compound & symmetry & system & method & remark & result \\
\hline
IrY & P6$_{3}$/mmc, hexagonal & - & LDA+U+SOC & doubtful & mean density of states in a window of roughly ±0.2 eV centred on E$_{F}$ 0.776 states/eV per atom \\
MgZn3S3Se & P3m1 & - & r2SCAN & - & theoretical band gap E$_{g}$ 2.24 eV \\
Zr2PdSi2 & C2/m & - & BEEF-vdW & - & cell volume per atom 17.2 Å³/atom \\
W$_{2}$Cr$_{3}$V & Amm2, orthorhombic & - & PBEsol & - & bulk modulus B 279 GPa \\
BeO$_{2}$ & Pa-3, cubic & - & N12 & without LO-TO splitting & highest optical phonon frequency at Γ 969 1/cm \\
Mg$_{5}$CaN$_{4}$ & C2, monoclinic & - & PBEsol & - & cell volume per atom 12.9 Å³/atom \\
CdMg$_{3}$Te$_{4}$ & P-43m, cubic & - & r2SCAN & - & cell volume per atom 34.1 Å³/atom \\
Sr2MnSnO6 & I4/m & -2.4% biaxial strain in the (001) plane & PBEsol+DMFT & - & max. long-lived d moment (PM state) 2.953 μB; largest instantaneous d-shell magnetic moment 3.151 μB \\
HgNi$_{2}$Sc$_{3}$ & P4/mmm, tetragonal & - & r2SCAN & - & mean density of states in a window of roughly ±0.2 eV centred on E$_{F}$ 0.640 states/eV per atom; modulus of rigidity (Hill average) 44.66 GPa; modulus of elasticity (Hill average) 117.1 GPa; elastic stiffness c11 170.8 GPa; elastic stiffness c12 64.22 GPa; elastic stiffness c13 80.28 GPa \\
AlIrOsHf & F-43m, cubic & - & PBEsol & - & reciprocal of the direction-averaged inverse hole effective mass 0.111 mₑ; modulus of rigidity (Hill average) 132.3 GPa; modulus of elasticity (Hill average) 337.1 GPa; elastic stiffness c11 420.6 GPa; elastic stiffness c12 162.0 GPa \\
V$_{2}$WSi$_{6}$ & C222, orthorhombic & - & PBEsol & - & mean density of states in a window of roughly ±0.2 eV centred on E$_{F}$ 0.467 states/eV per atom; modulus of rigidity (Hill average) 163.6 GPa; modulus of elasticity (Hill average) 386.9 GPa; Voigt-Reuss-Hill Poisson ratio ν$_{VRH}$ 0.183; longitudinal sound speed in the polycrystalline material 8.014 km s⁻¹; transverse acoustic velocity v$_{T}$ in polycrystalline form 4.994 km s⁻¹ \\
AuPd$_{2}$V & P4/mmm, tetragonal & - & HSE06 & without LO-TO splitting & highest optical phonon frequency at Γ 265 1/cm \\
NbCaBa$_{2}$S$_{6}$ & C2/m, monoclinic & - & r2SCAN & - & theoretical band gap E$_{g}$ 0.00 eV \\
SnZnSc$_{2}$O$_{6}$ & R3, rhombohedral & under uniaxial strain of +2% in the [0001] direction, other dimensions fixed & PBEsol & - & ε(0) 19.9 \\
CuNi$_{4}$Hf & F-43m, cubic & - & MACE-MPA-0 (machine-learned potential) & - & formation enthalpy -0.37 eV/atom \\
GaAgCdSe$_{2}$S & P1, triclinic & - & PET-OMat-S (machine-learned potential) & - & bulk modulus B 49 GPa \\